First-principles data

Calculations on a N interstitial in wurtzite CdS with DD-RSH-CAM (remark: a lower state may be missing; this method missed its lab check) yield a highest stable charge state of 2 e and a q_min (lowest stable charge state) of -1 e.
With scalar-relativistic ωB97M-V, we obtain for an isolated pair of neutral K and Ba atoms (lowest electronic state found, classical scattering by the repulsive part of the potential, by centre-of-mass energy) (remark: not checked against measurements) a diffusion cross section at 100 eV of 5.23 Å², a diffusion cross section at 300 eV of 3.01 Å², a diffusion cross section at 1000 eV of 1.47 Å² and a diffusion cross section at 3000 eV of 0.723 Å².
With HSE06 on r2SCAN geometries, we obtain for a single Ru interstitial in borosilicate glass containing four B per 15 Si atoms (charge state 0, averaged over the lowest-energy site in each cell) (remark: not checked against measurements; the glass is a bond-switching model) a solution energy relative to a free Ru atom of -0.59 eV.
With harmonic transition-state theory on rev-vdW-DF2, we obtain for the reaction Cu(acac)2* → Cu(acac)* + acac* on Al-terminated θ-CuAl2(001) precovered with 15.9 Al per nm² (1.83 nm² cell, acac: acetylacetonate) (remark: this method missed its lab check on clean surfaces' barriers; a bond is so stretched that an adsorbate may be little more than its pieces; an adsorbed state may be short-lived; it may split as it lands; the saddle is mainly another motion than the bond's breaking; may be too fast, as any rise to the separated fragments isn't counted) a log10(kf/s⁻¹) at 200 °C of 12.2, a log10(kf/s⁻¹) at 300 °C of 12.3 and a log10(kf/s⁻¹) at 400 °C of 12.3.
Calculations on the ligand transfer F* + Al(CH3)3 → CH3* + AlF(CH3)2, which hands CH3 to a top Si atom (originally bonded to 3 N and 1 F) on β-Si3N4(0001) with 6.0 F and 6.0 NH per nm² (1.50 nm² cell) with transition-state theory on ωB97M-V//r2SCAN+rVV10 (remark: r2SCAN+rVV10 missed its lab check on barriers; a higher saddle may lie on the way) yield a log10 of the rate per empty site in s⁻¹ for gas-phase reactant at 1 Torr crossing the barrier at 150 °C of -11.9, a log10 of the rate per empty site in s⁻¹ for gas-phase reactant at 1 Torr crossing the barrier at 250 °C of -9.9, a log10 of the rate per empty site in s⁻¹ for gas-phase reactant at 1 Torr crossing the barrier at 350 °C of -8.6, a log10(k/s⁻¹) from the adsorbed state at 150 °C of -7.0, a log10(k/s⁻¹) from the adsorbed state at 250 °C of -3.6 and a log10(k/s⁻¹) from the adsorbed state at 350 °C of -1.3.
With RPBE ΔSCF on r2SCAN+rVV10 geometries, we obtain for a surface Ta atom (bonded to 5 N, and to S of the adsorbate; 0.6 Å below the adsorbate-free surface's top heavy atom) beside reacted SF6 (split into F2S (on Ta) and 4 × F (on Ta)) on bare cubic TaN(100), distorted (coverage 0.65 per nm²) (remark: its lab check passed, but had no case like this; the thin slab distorts; the surface is metastable, as it has a lower form; the slab is probably too thin, so it may be 0.4 eV off; its calibration, in a metal, may not carry over; other products may be lower) a Ta 4f7/2 core-electron binding energy (CEBE) from EF on a scale anchored to one measured line of 23.55 eV.
Calculations on a single Ga-for-Cu substitution in the uppermost atomic plane of Cu(110) with RPBE on rescaled rev-vdW-DF2 geometries (remark: the same calculation in rev-vdW-DF2 missed its lab check on pure metals) yield a reaction energy of Ga-for-Cu substitution by GaH₃ gas, with 3/2 H₂(g) and solid Cu as by-products of -1.87 eV and a segregation energy relative to the equivalent site 3.7 Å below the surface (negative if this site is favored) of -0.38 eV.
Calculations on a N interstitial in monoclinic ZrO₂ (P2₁/c, monoclinic) (charge -2, spin 1/2, about C1 symmetry, nucleus: O with 4 Zr at 2.09 to 2.87 Å, 2.42 Å from the atom with the most spin) with DD-PBE0 on HSE06 geometries (remark: this charge is never the stable one) yield an a_iso(¹⁷O) of -1.07 MHz, a ¹⁷O anisotropic hfi parameter (A∥ − a)/2 of -2.87 MHz, a CQ(¹⁷O) of 1.75 MHz and a spin density integrated over the atom's Voronoi cell of 0.018 electrons.
With r2SCAN+rVV10, we obtain for the reaction Zn-O + H2O → Zn-OH + H-O of one molecule with one Zn-O bond in Zn₂SiO₄ (amorphous) (one site selected for low TS energy, d(Zn–O) = 1.88 Å, ∠Zn–O–Si = 145°, attacked Zn with 5 O neighbors, leaving O with 1 Si and 1 Zn) (remark: a learned potential made the glass; the molecule falls apart with no barrier) a computed Γ-point band gap of the product supercell of 2.66 eV.
Calculations on an unsupported 6-cation-layer HfO₂ (110) slab cleaved from the tetragonal P42/nmc phase (O exchanged for NH on both surfaces at 2 per 26 Å² each, indexed to lattice parameters 3.6, 3.6 and 5.2 Å) with HSE06 on r2SCAN+rVV10 geometries (remark: not checked against measurements; it may have no barrier to the lower form; sensitive to the arrangement of H; only metastable; the k-mesh can miss a band edge) yield a χ (bulk CBM, two-surface average) of 1.02 eV.
With r2SCAN+rVV10, we obtain for the band of the Ge-H stretch of GeH bonded to three Ge (one mode per cell) at the reacting site after the step GeH3* → GeH* + H2(g) (at two bonded surface atoms (Ge-GeH3 and Ge-H)) on H/Ge(110) (H-capped everywhere but the reacting site) (1.4 nm² surface cell) (remark: the product may have lower forms) an ω_harm of 2066 cm⁻¹, a ν_anh (Morse estimate) of 1984 cm⁻¹ and a vibrational wavenumber in the harmonic approximation with hydrogen exchanged for deuterium of 1471 cm⁻¹.
Calculations on Co at the (11-22)[1-100] symmetric tilt boundary in hexagonal close-packed Ru (substitutional at Ru site, 4.23 solute atoms/nm²) with r²SCAN yield a shortest Co–Ru interatomic distance of 2.46 Å, a Bader partial charge on the Co solute of 0.21 e and a Δδn (normal expansion, relative to clean GB) of -0.07 Å.
Calculations on an O atom (bonded to 2 In and 1 Ga; to 3 In and 1 Ga without the defect; 3.64 Å from the defect) at interstitial H (charge -1; as a hydroxyl; nearest metals Ga at 2.5 Å, In at 2.7 Å, Ga at 3.2 Å, In at 3.2 Å and Ga at 3.5 Å) in amorphous In-Ga-Zn-O (In:Ga:Zn = 2:2:1) with r²SCAN (remark: such values missed their lab check; a learned potential made the glass; it may ionize in a larger cell; metals trap two of the electrons, and in HSE06 such forms are almost never as stable as charge +1; includes a lasting rearrangement of the glass) yield a ¹⁷O NMR quadrupolar coupling parameter C_Q of 4.77 MHz and an electric field gradient asymmetry parameter of 0.89.
With LDA on PBEsol geometries, we obtain for randomly placed W vacancies in Al5W (P6322) (6.2 per 100 lattice sites, or 38% of the W sites) a g(EF), electronic density of states per atom at the Fermi level of 0.35 states/(eV atom).
With r2SCAN+rVV10, we obtain for the Wulff shape of rock salt (Fm-3m) AlN (bare, built from the faces (100), (110)) (remark: not checked against measurements) an area share of the (100) faces of 100 % and an area share of the (110) faces of 0.0 %.
With r2SCAN+rVV10, we obtain for one He atom in Ta₂O₅ (amorphous) (site of lowest insertion energy in one supercell, nearest atom of the unperturbed glass 2.79 Å from its center, tightest contact He–O 2.80 Å) (remark: not checked against measurements; a learned potential made the glass) a solution energy (relative to the free gas, negative if bound) of -0.03 eV and a change in zero-point energy on dissolution of 0.02 eV.
Calculations on diffusion of interstitial Mo in hexagonal ZrB₂ (P6/mmm, hexagonal) with RPBE on r2SCAN geometries (remark: not checked against measurements; may not be converged with the cell's size) yield a solution energy at the highest saddle point, relative to bulk Mo of 13.39 eV.
With CCSD(T)//ωB97X-D3(BJ), we obtain for the gas-phase ion-pair formation e⁻ + MoMe2 → MoMe⁺ + CH3⁻ + e⁻ (remark: not checked against measurements) a 0 K thermochemical threshold energy of 9.61 eV.
With r2SCAN+rVV10, we obtain for the reaction AlMe2* → AlMe* + Me* (further dissociation; following AlMe3 → AlMe2* + Me*; the grafted Al is bonded to two O of the surface) on bare amorphous InGaZnO4 (1.16 nm² cell) (remark: one patch of a glass that a learned potential made) a C-Zn bond length of the newly formed bond in the product of 2.22 Å.
With rev-vdW-DF2, we obtain for Al(CH₃CH(CH₂)CH₃)Cl₂ adsorbed at the Al/Rh-terminated (110) face of RhAl (remark: this method missed its lab check) an Ead (negative = bound) of -2.04 eV and a formation energy referenced to solid Al and gas-phase CH₄, HCl and H₂ of -1.66 eV.
With transition-state theory on optB88-vdW//r2SCAN+rVV10, we obtain for tetrakis(ethylmethylamido)hafnium adsorbed on Si(100)-(2×1) with H-Si-Si-H surface dimers (one H per dimer atom) (surface cell area 1.18 nm²) (remark: not checked against measurements) a kB T² d ln k_des/dT for molecular desorption at 250 °C of 0.97 eV, a log10 of the rate coefficient for molecular desorption in s⁻¹ at 150 °C of 8.0, a log10 of the rate coefficient for molecular desorption in s⁻¹ at 250 °C of 10.2, a log10 of the rate coefficient for molecular desorption in s⁻¹ at 350 °C of 11.7 and a log10 of the rate coefficient for molecular desorption in s⁻¹ at 450 °C of 12.8.
Calculations on Ca substituting for Si in zinc-blende SiC (defect charge -1, spin moment 1 μB, 1×10²⁰ defects per cm³, 300 K, BTE-RTA, phonon-electron scattering not included) with r2SCAN + T-matrix and Boltzmann transport (remark: this method missed its lab check on dopants that give free carriers; the defect's scattering is probably a little low; leaves out scattering by the defect's spin or reorientation; may not be converged in the phonon mesh) yield a frequency below which phonons carry 50% of the heat of 2.1 THz and a MFP at the 50% point of the phonon thermal conductivity accumulation function of 2400 nm.
Calculations on the magnesium–argon neutral-atom pair in isolation (vs. Ecm, classical scattering on the repulsive part of V(r), lowest state found) with scalar-relativistic CCSD(T) (remark: not checked against measurements) yield a diffusion cross section at 100 eV of 3.12 Å², a diffusion cross section at 300 eV of 1.56 Å², a diffusion cross section at 1000 eV of 0.706 Å² and a diffusion cross section at 3000 eV of 0.287 Å².
Calculations on the reaction HfCl4 → HfCl3* + Cl* on (2×1)-O/W(110) with 1/2 ML of O at 3-fold sites (surface cell area 1.13 nm²) with optB88-vdW//r2SCAN+rVV10 (remark: not checked against measurements) yield a ΔE, separated reactants → adsorbed products of -1.88 eV.